DFT results

The etch step Cl2(g) → Cl (on a further Ge) + Cl (on a further Si), with the surface's Si-Ge parted (the first reaction of Cl2 near the Si-Ge dimer bond of (*Ge)2(*GeH)SiH) on Si0.5Ge0.5(100) 2×1 with a single H bonded to each dimer atom (near the site: one Ge atom starts bonded to H at 1.54, Si at 2.40, Si at 2.41, Si at 2.44 Å, 1.22 nm² cell) was studied in transition-state theory on HSE06-D3(BJ)//r2SCAN+rVV10 (remark: r2SCAN+rVV10 missed its lab check on barriers; another bond may react more easily; one random arrangement of the alloy), where its log10 of the gas-surface reaction rate per open site in s⁻¹ at 1 Torr and 25 °C, gas phase as the initial state equals -2.3, its log10 of the gas-surface reaction rate per open site in s⁻¹ at 1 Torr and 250 °C, gas phase as the initial state equals -0.3, its log10 of the gas-surface reaction rate per open site in s⁻¹ at 1 Torr and 600 °C, gas phase as the initial state equals 1.0, its log10 of the rate constant (s⁻¹) from the adsorbed state at 25 °C equals 4.0, its log10 of the rate constant (s⁻¹) from the adsorbed state at 250 °C equals 7.4 and its log10 of the rate constant (s⁻¹) from the adsorbed state at 600 °C equals 9.3.

a free-standing (111) film of 6 cation layers cut from monoclinic (P21/c) ZrO2 (bare, doped with 2 La for Zr and 1 O vacancy per 49 Å² cell, dopants in the outermost cation layer) was studied in PBEsol on r2SCAN+rVV10 geometries (remark: not checked against measurements), where its solution energy E_sol of La from hexagonal La2O3, with release of monoclinic ZrO2 equals -0.692 eV per La and its change in vacuum-level offset upon doping (face nearer the dopants minus far face) equals -0.52 eV.

Phosphorus trapped by the nitrogen vacancy in MoN (Pnma, no. 62) (6 Mo and 6 N around P, counting N vacancy formation relative to pure N, P supplied by PH3 with loss of H2) was studied in r2SCAN+rVV10 on rescaled r2SCAN geometries (remark: not checked against measurements; the defect's cell may have distorted, which slightly raises its energy), where its solution energy without ZPE correction equals 2.32 eV and its E_sol incl. r2SCAN ZPE equals 2.17 eV.

a bilayer of GaSe-type Ga2SeTe (Se-Ga-Ga-Te from the bottom) on GaSe-type Ga2SeTe (Te-Ga-Ga-Se from the bottom) sliding from AbbA BaaB to AbbA CbbC stacking (sites lettered from the bottom, anions in capitals) was studied in rev-vdW-DF2 (remark: not checked against measurements), where its lattice constant set equal to that of the freestanding monolayer equals 3.945 Å.